First-principles data

crystal, system, theory, remark, result
"a-InGaZnO4 surface, OH coverage 6.9 nm⁻²", "reaction O-SnBr3* + H2O → O-SnBr2(OH)* + HBr (co-reactant's ligand exchange; following O-H* + SnBr4 → O-SnBr3* + HBr; the grafted Sn is bonded to three O of the surface), 1.16 nm² supercell", HSE06-D3(BJ)//r2SCAN+rVV10, not checked against measurements; one patch of a glass that a learned potential made, "adsorption energy before reaction (negative if bound) -1.14 eV; reaction energy (from the separated reactants to the separated products, at the best site found) 0.45 eV"
α-cristobalite SiO2(101) surface with 4.9 single silanol groups/nm², "reaction O-H* + Si(NMe2)4 → O-Si(NMe2)3* + HNMe2 (first ligand exchange), cell area 1.63 nm²", HSE06-D3(BJ)//r2SCAN+rVV10 with a ωB97M-V cluster correction, not checked against measurements, "adsorption energy before reaction (negative if bound) -1.02 eV; reaction energy (from the separated reactants to the separated products) -1.39 eV; reaction energy (from the separated reactants to the adsorbed products, before desorption) -1.69 eV; desorption energy of the gaseous product 0.30 eV"
H-covered Ge(001)-2×1, "reaction BCl3(g) + H* → BCl2* + HCl(g) (exchange with a surface group; the two bonds swap partners) at a surface Sn atom next to Ge, 2.56 nm² cell", ωB97M-V//r2SCAN+rVV10 with a CCSD(T) cluster correction, not checked against measurements, "adsorption energy before reaction (negative if bound) -0.36 eV; reaction energy (from the separated reactants to the separated products) 0.49 eV; reaction energy (from the separated reactants to the adsorbed products, before desorption) 0.27 eV; desorption energy of the gaseous product 0.22 eV"
"Ge(100)-(2×1), with one H on each dimer atom", "reaction Ge-H* + SiH2Cl2 → Ge-SiH2Cl* + HCl (ligand exchange on a hydrogen-ended surface), 1.28 nm² cell", RPBE//r2SCAN+rVV10, not checked against measurements, "adsorption energy before reaction (negative if bound) 0.26 eV; reaction energy (from the separated reactants to the separated products) 0.67 eV; reaction energy (from the separated reactants to the adsorbed products, before desorption) 0.95 eV; desorption energy of the gaseous product -0.28 eV"
"fluorinated beta-Ga2O3(010), 11.6 F/nm²", "ligand transfer F* + TiBr4 → Br* + TiFBr3, which hands Br to a top Ga atom (originally bonded to 3 F and 2 O), 1.37 nm² supercell", HSE06-D3(BJ)//r2SCAN+rVV10, "not checked against measurements; the surface is metastable, as it has a lower form", "adsorption energy before reaction (negative if bound) -1.62 eV; reaction energy (from the separated reactants to the separated products) -0.87 eV; reaction energy (from the separated reactants to the adsorbed products, before desorption) -1.48 eV; desorption energy of the gaseous product 0.61 eV"
clean (110) InP, "reaction Si2H6(g) → SiH3* + SiH3* (dissociative adsorption; SiH3 goes to the In atom and SiH3 to the P atom) at two bonded surface atoms (bare In and bare P), cell area 1.47 nm²", RPBE//r2SCAN+rVV10, not checked against measurements, adsorption energy before reaction (negative if bound) 0.20 eV; reaction energy (from the separated reactants to the product) -0.33 eV
"hydroxylated In2O3 (bixbyite) (111), 3.4 bridging OH/nm^2", "reaction OH* + AcOH → OAc* + H2O (surface group's replacement), 1.78 nm² supercell", rev-vdW-DF2//r2SCAN+rVV10, not checked against measurements; a more strongly bound state lies off this path, adsorption energy before reaction (negative if bound) -0.67 eV
bare (11-20) face of 4H-SiC, "etch step CF3I(g) → CF2 (near the surface, with no covalent bond to it) + F (on 1 Si) + I (on 1 C and 1 Si) (CF3I breaking its C-I bond), 1.07 nm² supercell", ωB97M-V//r2SCAN+rVV10, not checked against measurements, adsorption energy before reaction (negative if bound) -0.86 eV; reaction energy (from the separated reactants to the product) -1.73 eV
monoclinic HfO2(-111) ALD starting surface with 2.3 terminal hydroxyls and 2.3 bridging hydroxyls (OH) per nm², "reaction O-H* + Sb(NMe2)3 → O-Sb(NMe2)2* + HNMe2 (first ligand exchange), 1.31 nm² supercell", r2SCAN+rVV10, not checked against measurements, "adsorption energy before reaction (negative if bound) -1.75 eV; reaction energy (from the separated reactants to the separated products) -1.78 eV; reaction energy (from the separated reactants to the separated products, at the best site found) -2.32 eV; reaction energy (from the separated reactants to the adsorbed products, before desorption) -1.95 eV; desorption energy of the gaseous product 0.17 eV"
LaF3(0001) surface, "ligand transfer F* + Al(C2H5)3 → C2H5* + AlF(C2H5)2, which hands C2H5 to a top La atom (originally bonded to 9 F), 1.33 nm² supercell", HSE06-D3(BJ)//r2SCAN+rVV10, not checked against measurements, "adsorption energy before reaction (negative if bound) -1.78 eV; reaction energy (from the separated reactants to the separated products) 0.81 eV; reaction energy (from the separated reactants to the adsorbed products, before desorption) -0.58 eV; desorption energy of the gaseous product 1.40 eV"
bare monoclinic ZrO2(-111), "reaction SiH3(NiPr2) → SiH3* + NiPr2* (dissociative adsorption), 1.33 nm² cell", RPBE//r2SCAN+rVV10, not checked against measurements, "adsorption energy before reaction (negative if bound) 1.02 eV; reaction energy (from the separated reactants to the product) 1.01 eV; reaction energy (from the separated reactants to the product, at the best site found) 0.37 eV"
H-saturated diamond(111) with every topmost C atom capped by one H, "etch step (*C)3CH + H2O(g) → (*C)2CH(OH) + *CH (H2O breaking the C-C back bond), cell area 0.88 nm²", HSE06-D3(BJ)//r2SCAN+rVV10, not checked against measurements, "adsorption energy before reaction (negative if bound) -0.11 eV; reaction energy (from the separated reactants to the product) 5.37 eV; reaction energy (from the separated reactants to the product, at the best site found) 5.32 eV"
hydrogen-passivated Si(100)-2×1 surface with one H bonded to each dimer Si atom, "reaction Si-H* + SiH3(NMe2) → Si-SiH3* + HNMe2 (ligand exchange on a hydrogen-ended surface), cell area 1.18 nm²", rev-vdW-DF2//r2SCAN+rVV10, not checked against measurements, "adsorption energy before reaction (negative if bound) -0.39 eV; reaction energy (from the separated reactants to the separated products) 0.04 eV; reaction energy (from the separated reactants to the adsorbed products, before desorption) -0.23 eV; desorption energy of the gaseous product 0.27 eV"
"Si0.5Ge0.5(100)-(2×1), with one Cl on each dimer atom", "etch step Cl(g) → Cl (on its neighbour Si), with none of the surface's bonds parted (the first reaction of Cl• near the Ge-Si back bond of (*Si)2(*SiCl)GeCl), near the site: one Si atom starts bonded to Si at 2.35, Ge at 2.38, Ge at 2.40, Ge at 2.40 Å, 1.22 nm² cell", HSE06-D3(BJ)//r2SCAN+rVV10 with a ωB97M-V cluster correction, not checked against measurements; one random arrangement of the alloy; without the halogen atom's spin-orbit coupling, adsorption energy before reaction (negative if bound) -0.21 eV
"hydroxylated Y2O3 (bixbyite) (111), 3.1 bridging OH/nm^2", "reaction O-H* + WF6 → O-WF5* + HF (first ligand exchange), 1.94 nm² supercell", rev-vdW-DF2//r2SCAN+rVV10, not checked against measurements; a more strongly bound state lies off this path, adsorption energy before reaction (negative if bound) -2.76 eV
"otherwise hydrogen-covered Ge0.875Sn0.125(001)-(2×1) surface, epitaxially strained to the Ge lattice parameter (−1.9%)", "reaction SiH2Cl2(g) → SiH2Cl* + Cl* (dissociative adsorption) at the two atoms of one dimer (bare Ge and bare Ge), 2.56 nm² supercell", HSE06-D3(BJ)//r2SCAN+rVV10, not checked against measurements; one random arrangement of the alloy, adsorption energy before reaction (negative if bound) -0.61 eV; reaction energy (from the separated reactants to the product) -1.75 eV
"amorphous Si2N2O with 1.7 NH2, 3.4 OH and 3.4 NH per nm²", "etch step (*N)(*O)2Si(NH2) + H2O(g) → (*N)(*O)2Si(OH) + NH3(g) (H2O replacing NH2), at the Si that starts bonded to O at 1.63, O at 1.64, N at 1.71 and N at 1.72 Å, whose 1.71 Å bond breaks, 1.18 nm² cell", r2SCAN+rVV10, "not checked against measurements; one patch of a glass that a learned potential made; one site of one small amorphous model; the surface is metastable, as it has a lower form", "adsorption energy before reaction (negative if bound) -0.91 eV; reaction energy (from the separated reactants to the separated products, at the best site found) -0.50 eV"
β-phase Si3N4(0001) at coverages of 6.0 NH2 nm⁻² and 6.0 NH nm⁻², "reaction N-H* + Al(OiPr)3 → N-Al(OiPr)2* + iPrOH (first ligand exchange), cell area 1.50 nm²", HSE06-D3(BJ)//r2SCAN+rVV10, not checked against measurements, "adsorption energy before reaction (negative if bound) -2.42 eV; reaction energy (from the separated reactants to the separated products) -0.17 eV; reaction energy (from the separated reactants to the separated products, at the best site found) -1.34 eV; reaction energy (from the separated reactants to the adsorbed products, before desorption) -1.65 eV; desorption energy of the gaseous product 1.48 eV"
"hydroxylated anatase TiO2(001), with 4.7 terminal OH per nm²", "reaction O-Ti(C5Me5)(OMe)2* + H2O → O-Ti(C5Me5)(OH)(OMe)* + MeOH (co-reactant's ligand exchange; following O-H* + Ti(C5Me5)(OMe)3 → O-Ti(C5Me5)(OMe)2* + MeOH; the grafted Ti is bonded to one O of the surface), 1.28 nm² cell", ωB97M-V//r2SCAN+rVV10, not checked against measurements, "adsorption energy before reaction (negative if bound) -0.86 eV; reaction energy (from the separated reactants to the separated products) -0.05 eV; reaction energy (from the separated reactants to the adsorbed products, before desorption) -0.25 eV; desorption energy of the gaseous product 0.21 eV"
β-ZrF4(100) slab with one ZrF4 unit added, "ligand transfer F* + NbCl5 → Cl* + NbFCl4, which hands Cl to the added Zr atom (originally bonded to 6 F), 1.54 nm² supercell", ωB97M-V//r2SCAN+rVV10, not checked against measurements, "adsorption energy before reaction (negative if bound) -1.21 eV; reaction energy (from the separated reactants to the separated products) 0.00 eV; reaction energy (from the separated reactants to the adsorbed products, before desorption) -1.19 eV; desorption energy of the gaseous product 1.20 eV"
"hexagonal (wurtzite) ZnO(0001), hydroxylated with 5.6 bridging OH per nm²", "reaction O-ZnCl* + H2O → O-Zn(OH)* + HCl (co-reactant's ligand exchange; following O-H* + ZnCl2 → O-ZnCl* + HCl; the grafted Zn is bonded to one O and one OH of the surface), cell area 1.08 nm²", rev-vdW-DF2//r2SCAN+rVV10, not checked against measurements; includes a rearrangement of the surface; the polar slab has an unscreened field; the reference surface relaxed to a lower form; the surface rearranged as it relaxed, adsorption energy before reaction (negative if bound) -1.35 eV
bare monoclinic WO3(001), "etch step CH2F2(g) → CH2F (on 1 O) + F (on 1 W) (CH2F2 breaking its C-F bond), 1.08 nm² cell", RPBE//r2SCAN+rVV10, not checked against measurements, adsorption energy before reaction (negative if bound) 0.14 eV; reaction energy (from the separated reactants to the product) 0.44 eV
α-AlF3(11-20) surface, "ligand transfer F* + BCl3 → Cl* + BFCl2, which hands Cl to a top Al atom (originally bonded to 5 F), 1.39 nm² supercell", RPBE//r2SCAN+rVV10, not checked against measurements, "adsorption energy before reaction (negative if bound) -0.06 eV; reaction energy (from the separated reactants to the separated products) -0.16 eV; reaction energy (from the separated reactants to the adsorbed products, before desorption) 0.20 eV; desorption energy of the gaseous product -0.36 eV"
unpassivated GaAs(110) surface, "reaction ZnEt2 → ZnEt* + Et* (dissociative adsorption), 1.35 nm² supercell", ωB97M-V//r2SCAN+rVV10, not checked against measurements, adsorption energy before reaction (negative if bound) -0.97 eV; reaction energy (from the separated reactants to the product) -1.63 eV